Computed values

compound & symmetry & theory & average volume per atom [A^3/atom] \\
\hline
ordered PbS$_{0.5}$Se$_{0.5}$ & P4/mmm & r2SCAN & 28.1 \\
CdIrO$_{3}$ & Cmcm & MACE-MPA-0 (machine-learned potential) & 11.7 \\
CSi$_{5}$ & P3m1 & MEAM (force field) & 16.9 \\
ordered Ta$_{0.5}$Nb$_{1.5}$O$_{5}$ & Cm & PBEsol & 13.8 \\